Computed values

We ran PBE+U on AuMnF4 in I4/mcm and found that its largest spin moment on one atom is 4.670 μB. When Mg4Zn3O7 in R3m (at 8 GPa) is calculated with mBJ, the hole mass (harmonic mean over directions) is 1.579 m_e. We ran DFT-r2SCAN on ZnSiN₂ (zinc silicon nitride) in P3m1 (3 GPa) and found that its calculated band gap is 0.92 eV. We ran DFT (LDA) on manganese nickel gallium nitride (Mn₂NiGaN) in P4/mmm ([001]–[100] shear strain: +1.8%) and found that its density of states within about 0.2 eV of the Fermi level is 0.586 states/eV per atom, its spin polarisation near the Fermi level is -5.07 %, its largest spin moment on one atom is 1.393 μB, its energy relative to the unstrained cell is 0.806 meV/atom and its shear stress is 1.326 GPa. We ran DFT-PBEsol on AgBGe in P6₃/mmc and found that its density of states within about 0.2 eV of the Fermi level is 0.155 states/eV per atom. When scandium aluminum arsenide (ScAlAs₂) in P4/mmm is calculated with WC, the mean Fermi velocity is 5.901 10⁵ m/s. We ran PET-OMat-S (machine-learned potential) on zirconium tungsten nitride (Zr₂W₃N₅) in R3̄m and found that its volume is 11.0 Å³/atom. We ran DFT-PBEsol on Ag₂Ni₃SbO₈ in R3̄m and found that its calculated band gap is 0.00 eV. When lead tin niobium oxide (PbSnNb₂O₆) in P4/mmm is calculated with vdW-DF-C09, the volume is 13.2 Å³/atom. We ran PET-MAD-S 1.6 (machine-learned potential) on YSc5N6 in Pmmm (+1.6% biaxial strain in the (001) plane) and found that its volume is 12.2 Å³/atom. When HfZrO₄ (HZO) in Pc (-1.6% (001) biaxial strain) is calculated with PET-OMAD-S (machine-learned potential), the lowest optical phonon at the zone centre (negative if imaginary) is 125.1 cm⁻¹. We ran rev-vdW-DF2 on WMo3Te8 in Imm2 (-1% biaxial strain in the (010) plane) and found that its longest distance from Te to its first shell of neighbours is 2.731 Å and its strain normal to the (010) plane is 0.500 %. When MgCd2STe2 in Imm2 is calculated with PET-OMat-S (machine-learned potential), the volume is 31.7 Å³/atom. When HfTiNi2Si4 in Pm (-2% uniaxial strain along [100]) is calculated with DFT-PBE, the energy relative to the unstrained cell is 3.455 meV/atom and the uniaxial stress, positive in tension is -3.451 GPa. We ran rigid-ion Morse (force field) on calcium zinc oxide (CaZn₅O₆) in P4̄m2 and found that its volume is 12.6 Å³/atom. We ran DFT-PBE on gallium aluminum arsenide (Ga₃AlAs₄) in P3m1 (2 GPa) and found that its hole mass (harmonic mean over directions) is 0.117 m_e.